Computed values

We ran HSE06 on r2SCAN geometries on an O atom (of a hydroxyl; neighbours In at 2.23 Å (which has 5 O), In at 2.31 Å (6 O), In at 2.34 Å (3 O); H at 0.977 Å; 0.98 Å from the defect) at interstitial H (charge -1; as a hydroxyl; nearest metals In at 2.5 Å, In at 2.5 Å, In at 2.6 Å, Zn at 2.9 Å and Ga at 3.1 Å) in amorphous InGaZnO4 (remark: such values missed their lab check; a learned potential made the glass; metals trap two of the electrons, and in HSE06 such forms are almost never as stable as charge +1; includes a lasting rearrangement of the glass) and found that its NQCC C_Q for ¹⁷O is -4.87 MHz and its quadrupole asymmetry parameter η is 0.37. When the gas-phase dissociation InMe(hfac) → InMe + hfac (hfac: hexafluoroacetylacetonato) is calculated with ωB97M-V//ωB97X-D3(BJ) (remark: not checked against measurements), the BDE(0 K) is 2.70 eV. When the aqueous-phase scission of the Si-O linkage by HF in the Si(OSiH3)(CH3)2-OSiH3 cluster representing a low-κ SiCOH dielectric (extra explicit waters: 3, etchant: 1 M, mechanism: associative) is calculated with ωB97M-V/C-PCM//B3LYP-D4 (remark: this method missed its lab check; the change with temperature is unreliable), the base-10 logarithm of the per-bond Eyring rate in s⁻¹ at 80 °C and an etchant concentration of 1 mol L⁻¹ is -3.8. When the gas-phase reaction Ru(mmp)3 → Ru(mmp)2 + mmp (mmp: 1-methoxy-2-methyl-2-propoxo) is calculated with PBE0-D3(BJ) (remark: not checked against measurements), the BDE at 298 K is 268.7 kJ/mol and the entropy of reaction at 298 K and 1 bar is 236 J/(mol K). We ran HSE06 on r2SCAN geometries on a Zn atom (bonded to 3 O; to 4 O without the defect; 2.48 Å from the defect) at an O vacancy holding one H (charge -1; as H on metal; the missing O was bonded to 2 Ga and 2 Zn; nearest metals Ga at 1.1 Å, Ga at 1.7 Å, Zn at 2.5 Å, Ga at 3.2 Å and Zn at 3.4 Å) in non-crystalline Ga-Zn oxide of metal composition Ga:Zn = 2:1 (remark: such values missed their lab check; a learned potential made the glass; metals trap two of the electrons, and in HSE06 such forms are almost never as stable as charge +1; includes a lasting rearrangement of the glass) and found that its C_Q(⁶⁷Zn) is 43.2 MHz. We ran HSE06 hybrid DFT on a regular Al-O bond near the interface of Al2O3 on Ga-terminated GaAs(001) (1.2 Å into the amorphous Al2O3 from interface 1, the upper cation-terminated (001) face of GaAs against Al2O3, total charge 0, reaction: Al-O + H2O → Al-OH + H-O) (remark: one path at one site in one model; not checked against measurements) and found that its ΔEIS vs. neutral site + H2O(g) is -0.31 eV, its transition-state energy relative to the isolated neutral site and gas-phase H2O is 0.69 eV and its EFS relative to neutral site + H2O(g) is 0.59 eV. When a Zn atom (bonded to 4 O; to 5 O without the defect; 2.23 Å from the defect) at an O vacancy (charge 0; the missing O was bonded to 1 Ga and 2 Zn; nearest metals Zn at 1.4 Å, Ga at 1.5 Å, Zn at 2.2 Å, Ga at 3.2 Å and Ga at 3.5 Å) in non-crystalline Ga-Zn oxide of metal composition Ga:Zn = 1:2 is calculated with r2SCAN meta-GGA (remark: not checked against measurements; a learned potential made the glass; with the core hole its sign may differ), the Zn 1s XPS binding energy shift (initial-state approximation) referenced to the mean of all Zn sites in the defect-free film is 0.61 eV and the initial-state zinc 1s core-electron binding energy minus that of the same atom without the defect is 0.82 eV. We ran r2SCAN-D4//ωB97X-D3(BJ) on an intermediate of the gas-phase reaction Mo(MeCp)(CO)2(NO) + Si(NH2)4 → Mo(NH2)(CO)2(NO) + Si(NH2)3(cyclo[C(CH3)CHCHCHCH]) (singlet, with both the old and the new bonds; second reactant: a molecular model of an amino group; surface modeled: silicon nitride) (remark: not checked against measurements) and found that its enthalpy at 298 K with respect to the infinitely separated reactants is 118.4 kJ/mol. When a vacancy of Al in θ-Al2O3 in C2/m (charge 0, spin 3/2, on the Al site with 4 O at a mean 1.77 Å, about C2 symmetry, nucleus: O with 2 Al at 1.90 Å, with the most spin, mean of 2 alike) is calculated with HSE06 hybrid DFT (remark: the ground state is unsure), the Fermi contact hyperfine coupling a_iso of ¹⁷O is -15.6 MHz, the anisotropic part b of the ¹⁷O hyperfine interaction (A∥ = a_iso + 2b) is -44.5 MHz, the ¹⁷O nuclear quadrupole coupling e²Qq/h is -15.6 MHz, the η is 0.23, the integrated spin magnetization in the atom's Voronoi volume is 0.907 electrons and the l = 0 projected spin population in the atom's PAW sphere is 0.013 electrons. When Ir(CO)2_ads on iridium (211) is calculated with rev-vdW-DF2, the shortest Ir-Ir bond length at the adsorbate/surface interface is 2.66 Å, the shortest C–Ir bond length between adsorbate and surface is 2.04 Å, the longest Ir–C bond in the adsorbed species is 2.04 Å and the longest C–O bond in the adsorbed species is 1.18 Å. We ran HSE06 ΔSCF on r2SCAN+rVV10 geometries on a surface O atom (bonded to 2 Hf, and to Ga of the adsorbate; level with the adsorbate-free surface's top heavy atom) beside intact adsorbed GaMe3 on clean monoclinic HfO2(-111) surface (at a coverage of 0.76/nm²) (remark: its lab check passed, but had no case like this) and found that its O 1s core-level binding energy (CLBE, from the surface's pre-adsorption vacuum level, aligned to one measured peak) is 534.86 eV and its O 1s chemical shift referenced to the substrate's own O 1s line is -0.62 eV. We ran LAK on r2SCAN geometries on an O atom (neighbours Ga at 1.84 Å (which has 4 O), Zn at 2.03 Å (4 O), In at 2.22 Å (5 O), Zn at 2.25 Å (4 O); 3.79 Å from the defect) at an O vacancy holding one H (charge -1; as H on metal; the missing O was bonded to 2 In and 2 Zn; nearest metals Zn at 1.6 Å, In at 1.9 Å, Zn at 2.3 Å, In at 2.8 Å and Zn at 3.5 Å) in a-InGaZnO (In:Ga:Zn = 1:1:2) (remark: such values missed their lab check; a learned potential made the glass; metals trap two of the electrons, and in HSE06 such forms are almost never as stable as charge +1) and found that its NQCC C_Q for ¹⁷O is -2.03 MHz and its quadrupole asymmetry parameter η is 0.54. We ran r2SCAN with a full core hole on an O atom (neighbours Ga at 1.82 Å (which has 4 O), Zn at 1.97 Å (5 O), In at 2.03 Å (6 O)) in a-InGaZnO (In:Ga:Zn = 1:3:6) (quenched, defect-free, sample ID 4, 1 eV broadening applied, energy calibrant: measured ZnO peak) (remark: such values missed their lab check; a learned potential made the glass) and found that its E_onset (O K-edge, σ = 0.25 Mb) is 531.92 eV, its O K-edge XAS centroid (528–548 eV) is 538.66 eV, its O K-edge XANES peak energy (peak 1 of 3) is 534.0 eV, its energy position of oxygen K-edge XANES peak 2 of 3 is 537.2 eV and its position of the 3rd of 3 oxygen K-edge X-ray absorption peaks is 544.2 eV. When an N atom (in N2; bonded to N, and to Ru of the surface) of reacted N2O (split into N2 (on Ru) and O (on Ru)) on bare Ru(0001) (coverage 0.99 per nm²) is calculated with RPBE ΔSCF on r2SCAN+rVV10 geometries (remark: other products may be lower), the N 1s BE (vs. EF, one-point calibration to experiment) is 400.14 eV. We ran PBE0-D3(BJ)//ωB97X-D3(BJ) on the gas-phase ion-pair dissociation e⁻ + CHF=CH → C2HF⁺ + H⁻ + e⁻ (parent molecule: 2-fluorovinyl radical) (remark: not checked against measurements) and found that its thermochemical threshold Eth(0 K) is 12.53 eV. When Pd2CaP2 in I4/mmm (at the r2SCAN equilibrium geometry) is calculated with r2SCAN + spin-orbit coupling + Boltzmann transport with a constant mean free path (remark: the same calculation in r2SCAN missed its lab check; the mean Hall coefficient's sign depends on the scattering that is assumed), the ordinary Hall coefficient R0 at 295 K in a weak field parallel to a (negative for electron-like carriers) is 0.020 ×10⁻¹⁰ m³/C, the ordinary Hall coefficient R0 in the low-field limit (T = 295 K, H ∥ c, negative for electrons) is 0.448 ×10⁻¹⁰ m³/C and the ordinary RH at 295 K (low-field limit, directional average, negative if electron-like) is 0.163 ×10⁻¹⁰ m³/C. When nickel at an interstitial site (Ni(i)) in wurtzite gallium(III) nitride (q = +2, S = 2/2, without phonon–carrier scattering, n_def = 1×10²⁰ cm⁻³) is calculated with r2SCAN + T-matrix and Boltzmann transport (remark: this method missed its lab check on dopants that give free carriers; the defect's scattering is probably a little low; leaves out scattering by the defect's spin or reorientation), the average inverse relaxation time for phonon-defect scattering at 1 THz is 0.062 ns⁻¹, the average inverse relaxation time for phonon-defect scattering at 1.5 THz is 0.37 ns⁻¹, the average inverse relaxation time for phonon-defect scattering at 2 THz is 1.4 ns⁻¹, the average inverse relaxation time for phonon-defect scattering at 3 THz is 19 ns⁻¹, the average inverse relaxation time for phonon-defect scattering at 4 THz is 120 ns⁻¹ and the average inverse relaxation time for phonon-defect scattering at 6 THz is 89 ns⁻¹. When the aqueous cleavage of the Si-Si bond of SiH2F-SiH3 (a cluster model of silicon) by OH⁻ (3 further explicit waters, etchant at 1 mol/L, associative path) is calculated with ωB97M-V/C-PCM//B3LYP-D4 (remark: this method missed its lab check; rough, as its top isn't a saddle), the effective activation Gibbs energy at 25 °C (maximum rise above the lowest preceding minimum, reactants included) is 38.5 kJ/mol and the base-10 logarithm of the per-bond Eyring rate in s⁻¹ at 25 °C and an etchant concentration of 1 mol L⁻¹ is 6.0. When an oxygen interstitial neighboring an oxygen interstitial (O(i)–O(i)) in monoclinic zirconium dioxide in P21/c (charge state -2) is calculated with r2SCAN meta-GGA (remark: such values missed their lab check), the initial-state ΔEB(O 1s), defective minus perfect crystal, for a single atom 0.7 Å from the defect centre (lower signed value of 2 site types there) is 1.09 eV, the initial-state O 1s core-level shift (CLS, binding-energy scale) from pristine bulk for one atom in the shell 0.7 Å from the defect center, higher in value of the shell's 2 site classes is 1.19 eV, the initial-state chemical shift of the O 1s binding energy with respect to the defect-free host, averaged over 2 atoms located 2.3 Å from the center of the defect is -0.76 eV, the initial-state ΔEB(O 1s), defective minus perfect crystal, for a single atom 2.6 Å from the defect centre (lower signed value of 2 site types there) is -0.50 eV, the initial-state O 1s core-level shift (CLS, binding-energy scale) from pristine bulk for one atom in the shell 2.6 Å from the defect center, higher in value of the shell's 2 site classes is -0.41 eV and the O 1s EB(defective) − EB(pristine) in the initial-state picture for an atom 2.8 Å from the defect centre is -0.56 eV. When Sn on Si's site next to interstitial H in diamond cubic Si in Fd-3m (charge +1) is calculated with r2SCAN meta-GGA (remark: such values missed their lab check; one k-point can split like atoms by about 0.3 eV; the frozen core may make Si's shifts 10 to 20% too large), the initial-state chemical shift of the Si 2p binding energy with respect to the defect-free host, averaged over 4 atoms located 4.2 Å from the center of the defect is 0.30 eV and the Si 2p EB(defective) − EB(pristine) in the initial-state picture for an atom 4.4 Å from the defect centre is 0.34 eV. We ran r2SCAN+rVV10//rev-vdW-DF2 on NO_ads → N_ads + O_ads on NiSi(111), Ni/Si-terminated (remark: the same calculation in rev-vdW-DF2 missed its lab check) and found that its forward barrier Ea,fwd, referenced to the adsorbed reactant is 0.22 eV. We ran ωB97X-D3(BJ) on the reactant complex of the gas-phase reaction Ru(C2H5)Cp(CO)2 + Si(OH)(OSiH3)3 → RuCp(OH)(CO)2 + Si(OSiH3)3(CH2CH3) (singlet; second reactant: a molecular model of a lone silanol; surface modeled: silica) and found that its S_rel (298 K, 1 bar, separated reactants as zero) is -202.7 J/(mol K) and its sum of Hirshfeld atomic charges Σq over the fragment from reactant 1 is 0.04 e. We ran HSE06 hybrid DFT on a tellurium substitutional on oxygen (TeO) in α-quartz silicon dioxide (M_tot = 1 μ_B at q = +3, M_tot = 2 μ_B at q = +2) (remark: it has rearranged away from the named sites; an unsure charge correction; such values missed their lab check) and found that its luminescence band width at 0 K for capture of an electron by the defect with charge +3 is 0.66 eV. We ran r2SCAN-D4//ωB97X-D3(BJ) on the gas-phase dissociative ionization e⁻ + YEtCl2 → YCl2⁺ + C2H5 + 2 e⁻ (remark: not checked against measurements) and found that its thermochemical threshold Eth(0 K) is 9.15 eV. When gaseous CF3COOH⁺ (doublet, cation of: trifluoroacetic acid) is calculated with ωB97X-D3(BJ), the per-atom F Hirshfeld charge is 0.04 e, the least positive Hirshfeld partial charge among the carbon atoms is 0.30 e, the most positive C net atomic charge by Hirshfeld partitioning is 0.33 e, the sum of Hirshfeld atomic charges in the OH group is 0.25 e, the Hirshfeld charge of the O atom with no attached H is 0.01 e and the lowest Hirshfeld spin population among the fluorine atoms is 0.04. We ran DFT (PBEsol) on Ag in bcc Mo at the Σ = 3 symmetric tilt boundary, GB plane (111), rotation axis [1-10] (solute coverage of one atom per 0.69 nm²) (remark: the same calculation in r2SCAN missed its lab check) and found that its segregation energy at the preferred site with respect to the substitutional position in bulk Mo (negative = exothermic) is -1.16 eV. When the etch step (*Ge)3GeH + HF(g) + H2O(g) → (*Ge)2GeHF + *GeH + H2O(g) (HF breaking the Ge-Ge back bond, with H2O as the proton's relay) on Ge(111), with one H on each top Ge atom (1.25 nm² cell) is calculated with HSE06-D3(BJ)//r2SCAN+rVV10 with a ωB97M-V cluster correction (remark: r2SCAN+rVV10 missed its lab check on barriers), the energy barrier from the adsorbed reactants to the transition state is 2.59 eV, the ΔETS vs. isolated reactants is 1.97 eV and the transition-state energy relative to the adsorbed products is 1.65 eV. We ran RPBE on r2SCAN geometries on W in solid solution in copper dialuminide in I4/mcm (chemical potentials bounded by the elemental phases or spontaneous vacancy formation, competing compounds not considered) (remark: the same calculation in r2SCAN missed its lab check) and found that its equilibrium Ea for Al-vacancy-assisted diffusion from the ground-state site, Cu-rich is 1.96 eV and its activation energy for Al-vacancy-mediated diffusion at equilibrium under Al-rich conditions, referenced to the most stable site is 2.39 eV. When acid-promoted hydrolysis of the Si–C linkage in Si(OH)F2–CH2SiH3 (model compound for SiC or SiCO) with aqueous H3O⁺ (extra explicit waters: 3, etchant: 1 M, mechanism: associative) is calculated with ωB97M-V/SMD//B3LYP-D4 (remark: this method missed its lab check; the change with temperature is unreliable; probably too high, as the hydronium must stay beside the bond), the effective activation Gibbs energy at 80 °C (maximum rise above the lowest preceding minimum, reactants included) is 200.4 kJ/mol, the base-10 logarithm of the per-bond Eyring rate in s⁻¹ at 80 °C and an etchant concentration of 1 mol L⁻¹ is -16.8, the effective activation Gibbs energy at 160 °C (maximum rise above the lowest preceding minimum, reactants included) is 218.0 kJ/mol and the base-10 logarithm of the per-bond Eyring rate in s⁻¹ at 160 °C and an etchant concentration of 1 mol L⁻¹ is -13.3. When an antimony substitutional on yttrium (SbY) in bixbyite yttria (Wyckoff 8a site, 6-fold coordinated by O, mean neighbour distance 2.28 Å) is calculated with r2SCAN with HSE06 band edges (remark: the host's gap may be too narrow), the trap level Et − Ev (+2/0) is 3.15 eV, the trap depth Ec − Et (+2/0) is 2.51 eV, the trap level Et − Ev (0/−2) is 4.62 eV and the trap depth Ec − Et (0/−2) is 1.04 eV. We ran RPBE//rev-vdW-DF2 on HBr adsorbed on Al/Sc-terminated Al3Sc(111) (remark: the same calculation in rev-vdW-DF2 missed its lab check; some starts fell apart, so it may be short-lived) and found that its adsorption energy, with more negative values meaning stronger binding is -0.03 eV. We ran scalar-relativistic LDA on an isolated pair of neutral Ni and Lu atoms (lowest electronic state found, relative to the separate atoms) (remark: not checked against measurements) and found that its V(r = 0.3 Å) is 10804.1 eV, its V(r = 0.35 Å) is 7130.5 eV, its V(r = 0.4 Å) is 4792.0 eV, its V(r = 0.45 Å) is 3318.6 eV, its V(r = 0.5 Å) is 2364.6 eV and its V(r = 0.6 Å) is 1262.4 eV.